DFT results

A neutral interstitial F atom in MnKCl3 (P21/m) (30-atom supercell) was studied in r2SCAN (remark: not the ground state), where its largest atomic shift in the host crystal equals 2.283 Å. Within PBEsol, the (100) surface of YFe2GeP (I4mm) (3.9 Å film) is found to have a mean density of states in a window of roughly ±0.2 eV centred on E_F of 0.693 states/eV per atom, a degree of spin polarisation around E_F of -7.67 % and a largest on-site spin moment of 1.230 μB.